Simulation summary

Crystal  Space group  System  Functional  Remark  Result
β-gallium oxide  C2/m  Mg–vacancy defect pair (Mg<sub>Ga</sub>–V<sub>O</sub>), charge 0, spin 1/2, on the O site with 3 Ga at a mean 1.91 Å and the Ga site with 6 O at a mean 2.00 Å, about C1 symmetry, nucleus: Ga with 5 O at 1.91 to 1.98 Å, 3.52 Å from the atom with the most spin  HSE  this charge is never the stable one; the isotropic part lacks core polarization  Fermi contact term for ⁶⁹Ga 76.5 MHz; ⁶⁹Ga anisotropic hyperfine parameter b (A∥ = a + 2b) 7.33 MHz
the reaction HF* → F* + H* on Al/Ir-terminated IrAl(110)  -  -  rev-vdW-DF2  -  transition-state F–H bond length for the bond being broken 1.08 Å; absolute value of the transition-state imaginary frequency, frozen slab 283 cm-1; net Bader charge on the adsorbate in the activated complex -0.29 e; zero-point energy correction to the forward activation energy -0.08 eV
one Mo atom on free-standing monolayer 1H-MoS2 with one S vacancy in the upper face, at 6% biaxial tension  -  -  RPBE on r2SCAN+rVV10 geometries  not checked against measurements; a trap on the path costs more to leave; assumes that the spin changes freely; leaving the opening costs more  through-layer migration barrier for an atom landing on the upper face, relative to its landing site 0.50 eV; through-layer migration barrier for an atom landing on the lower face, relative to its landing site 1.23 eV
monoclinic (P21/c) ZrO2 with Se on 1.56% of the anion sites  -  stress-free, Zr32O63Se cell  r²SCAN  not checked against measurements  calculated energy gap (counting any defect levels) 3.04 eV